- gas-phase reaction MoOF4 + Si(NH2)(OSiH3)3 → MoO(NH2)F3 + SiF(OSiH3)3, second reactant: a molecular model of an amino group on oxide; surface modeled: silicon oxynitride: PBE0-D3(BJ)//ωB97X-D3(BJ) (remark: not checked against measurements) enthalpy change of the reaction at 298 K -34.0 kJ/mol
- wurtzite ZnO with Mg on 50% of the cation sites, (0001) film at +1% biaxial strain, one quasi-random Zn24Mg24O48 cell: r²SCAN+rVV10 (remark: this method missed its lab check) in-plane optical dielectric constant (perpendicular to c) 3.41, electronic contribution-only relative permittivity ε_∞,33, 3 ∥ c 3.48
- TiIr [P4/mmm], r2SCAN structure: DFT-HSE06 (remark: the lattice has imaginary phonons at 295 K in one or more functionals) ballistic conductance per unit area across the (001) plane 1.07 ×10¹⁵ S/m², ballistic conductance per unit area across the (100) plane 0.728 ×10¹⁵ S/m², ballistic conductance per unit area across the (110) plane 0.745 ×10¹⁵ S/m², ballistic conductance per unit area across the (101) plane 0.961 ×10¹⁵ S/m², ballistic conductance per unit area across the (111) plane 0.914 ×10¹⁵ S/m²
- hydroxylated α-cristobalite SiO2(101) with 4.9 single silanols per nm², reaction O-HfBr3* + H → O-HfBr2* + HBr (ligand's removal by a hydrogen atom; following O-H* + HfBr4 → O-HfBr3* + HBr; the grafted Hf is bonded to one O and one OH of the surface), in-plane supercell area 1.63 nm²: r²SCAN+rVV10 (remark: not checked against measurements) E_ads before reaction (negative = bound) -0.10 eV, reaction energy from separated reactants to separated products 0.73 eV, reaction energy to the adsorbed product state, referenced to the separated reactants, before desorption 0.35 eV, desorption energy of the gaseous product 0.38 eV
- non-crystalline Ga2O3, O atom (bonded to 3 Ga; 2.55 Å from the defect) at an O vacancy (charge +2; the missing O was bonded to 4 Ga; nearest metals Ga at 1.9 Å, Ga at 2.1 Å, Ga at 2.4 Å, Ga at 2.6 Å and Ga at 3.1 Å): LAK on r²SCAN geometries (remark: such values missed their lab check; a learned potential made the glass) ¹⁷O QCC (C_Q) 6.22 MHz
- an O vacancy near the interface of nitrided SiO2 on Si(001), 0.2 Å into the amorphous SiO2 from interface 1, total charge 0, reaction: Si-Si + H2 → Si-H + H-Si: DFT-r2SCAN (remark: one path at one site in one model; an end point may not be fully relaxed; only H's modes are counted; not checked against measurements) ZPE correction to the forward barrier (H) -0.120 eV, ΔE_ZPE‡ (forward, D) -0.085 eV, zero-point contribution to the barrier of the back reaction with hydrogen -0.186 eV, zero-point vibrational energy correction to the reverse activation barrier, deuterium isotope -0.131 eV, ZPE(final state) − ZPE(initial state), H isotope 0.066 eV, ZPE correction to the reaction energy (D) 0.047 eV
- interstitial H in amorphous In-Ga-Zn oxide (In:Ga:Zn = 1:3:2): HISS + transition-state theory with r²SCAN prefactors (remark: a learned potential made the glass; the activation energy is too high, to judge by measurements) standard deviation over samples of the activation energy of the defect's diffusivity at charge +1, 100 to 400 °C 0.23 eV
- the reaction Ni(iPr-amd)2* → Ni(iPr-amd)* + iPr-amd* on Al/Ni-terminated NiAl(110) precovered with 0.6 iPr-amd per nm², 1.64 nm² cell, iPr-amd: N,N'-diisopropylacetamidinate: rev-vdW-DF2 (remark: this method missed its lab check on clean surfaces' barriers; the barrier may be far too high, as the top wasn't joined to the reactant; any barrier to entering the layer is left out; no saddle, as the path falls straight to the products) apparent activation energy along the proposed path, relative to the reactant in the gas phase -0.80 eV
- gas-phase reaction Al(CH3CH(CH2)CH3)2(acac) → Al(CH3C(O)CHC(CH2)O)(CH3CH(CH2)CH3) + CH3CH(CH3)CH3, acac: acetylacetonate: r²SCAN+rVV10//PBE0-D3(BJ) (remark: the same calculation in ωB97M-V missed its lab check on main-group barriers) enthalpy barrier at 298 K for one step 202.5 kJ/mol
- orthorhombic IrSi [Pnma, orthorhombic], unsupported 0.55-nm-thick nanosheet with (100) faces, made, 6 atomic layers thick, terminated on each side by Si 1.00 Å above the next Ir plane before relaxation, current in the [001] direction at 300 K: PBEsol on rescaled r²SCAN geometries (remark: not checked against measurements) ballistic conductance normalised to width 3.06 G₀/nm, area-specific ballistic conductance G_bal/A 0.429 ×10¹⁵ S/m², ballistic conductance per unit area normalised by its bulk value 1.30, CRTA conductivity divided by the bulk value at identical τ 1.30
- monoclinic ZrO2 [P21/c], As on O's site, charge +1, on the O site with 3 Zr at 2.05 to 2.16 Å, atom: As with 2 O at 1.97 to 2.48 Å and 4 Zr at 2.54 to 2.79 Å, part of the defect: HSE06 ΔSCF on r²SCAN geometries (remark: such values missed their lab check) As 3d core-level shift with respect to As_Zr in the +1 charge state -4.02 eV
- gas-phase reaction MoOCl4 + Si(OCH3)(OSiH3)3 → MoO(OSi(OSiH3)3)Cl3 + CH3Cl, second reactant: a molecular model of a methoxy group; surface modeled: silica: r²SCAN-D4//ωB97X-D3(BJ) (remark: not checked against measurements; the new group bends back onto the metal, which a surface may not allow) enthalpy change of the reaction at 298 K -51.5 kJ/mol